With r²SCAN with independent particles and HSE06's gap, we obtain for ZrBa₄O₆ (space group R3̄c, rhombohedral) a reciprocal dispersive power of 32.8, a difference in optical absorption threshold between polarizations of 0.01 eV, an ion-clamped dielectric constant within the independent-particle approximation (IPA) of 3.88, a maximum theoretical power conversion efficiency (PCE) of a solar absorber layer 500 nm thick of 0.0 % and an optical absorption coefficient α at 589 nm of 0.00 per μm.
Calculations on Hg2WO4 (space group P21/c) with r²SCAN with independent particles and HSE06's gap yield a reciprocal dispersive power of 12.1, a difference in optical absorption threshold between polarizations of 0.21 eV, an ion-clamped dielectric constant within the independent-particle approximation (IPA) of 5.13, a maximum theoretical power conversion efficiency (PCE) of a solar absorber layer 500 nm thick of 1.1 % and an optical absorption coefficient α at 589 nm of 0.00 per μm.
With r²SCAN with independent particles and HSE06's gap, we obtain for Tl4MgNb2O8 (space group P-31m) a reciprocal dispersive power of 14.2, a difference in optical absorption threshold between polarizations of 0.66 eV, an ion-clamped dielectric constant within the independent-particle approximation (IPA) of 4.31, a maximum theoretical power conversion efficiency (PCE) of a solar absorber layer 500 nm thick of 1.7 % and an optical absorption coefficient α at 589 nm of 0.00 per μm.
With r²SCAN with independent particles and HSE06's gap, we obtain for Mg₂AsN₃ (space group Cmc2₁, orthorhombic) a reciprocal dispersive power of 31.3, a difference in optical absorption threshold between polarizations of 0.47 eV, an ion-clamped dielectric constant within the independent-particle approximation (IPA) of 4.22, a maximum theoretical power conversion efficiency (PCE) of a solar absorber layer 500 nm thick of 0.0 % and an optical absorption coefficient α at 589 nm of 0.00 per μm.
Calculations on GaO (space group Pnnm) with r²SCAN with independent particles and HSE06's gap yield a reciprocal dispersive power of 15.5, a difference in optical absorption threshold between polarizations of 1.89 eV, an ion-clamped dielectric constant within the independent-particle approximation (IPA) of 3.96, a maximum theoretical power conversion efficiency (PCE) of a solar absorber layer 500 nm thick of 4.1 % and an optical absorption coefficient α at 589 nm of 0.00 per μm.